First-principles data

## m-HfO2, Ca-W pair (Ca_Hf–W_Hf)
HSE results
remark: the host may rearrange around Ca_Hf–W_Hf(+2)
metastable charge-state transition level (2+/+) referenced to the VBM: 0.97 eV
metastable charge-state transition level (2+/+) under the CBM: 4.72 eV